clean (111) surface of iridium, surface Ir atom (bonded to 9 Ir, and to C and Co of the adsorbate; 0.1 Å above the adsorbate-free surface's top heavy atom) beside the adsorbed product of the step CCTBA → CO* + C11H10Co2O5* (CCTBA dissociates at its Co-C bond), adsorbed at an areal density of 0.98/nm² by RPBE ΔSCF on r²SCAN+rVV10 geometries (remark: its lab check passed, but had no case like this; the product may have lower forms) → BE(Ir 4f7/2) relative to the Fermi edge with single-line experimental calibration 60.40 eV, Ir 4f7/2 chemical shift referenced to the substrate's own Ir 4f7/2 line -0.40 eV